Within r²SCAN, GaAlSTeSe (P1) is found to have an energy relative to the P1 order with 71% unlike pairs of 8.583 meV/atom.

Within HSE, triclinic Ag<sub>2</sub>SnGeSi<sub>2</sub>P<sub>6</sub> (P1, no. 1) (P1 order with 43% unlike pairs) (remark: doubtful: it includes the strain energy of another functional's geometry) is found to have an energy relative to the P1 order with 71% unlike pairs of -3.369 meV/atom.